Formula, Symmetry, Method, Result
orthorhombic AlAgP2S6, Fdd2, hybrid DFT (HSE06), theoretical band gap 3.14 eV
Ta3AsTe3, P63/m, DFT (PBEsol), bulk modulus 85 GPa